| compound | system | theory | Hirshfeld partial charge on lanthanum [e] | partial charge (Hirshfeld) of the lone H on central La [e] | Hirshfeld charge on each isopropoxo ligand [e] | Hirshfeld Nα − Nβ for the La atom | Hirshfeld spin density on the terminal H of the central La atom | Hirshfeld spin population on each isopropoxo ligand |
|---|---|---|---|---|---|---|---|---|
| gaseous LaH(OiPr)2⁻ | doublet, anion of: hydridodiisopropoxolanthanum | ωB97X-D3(BJ) | 0.15 | -0.32 | -0.41 | 0.95 | 0.01 | 0.02 |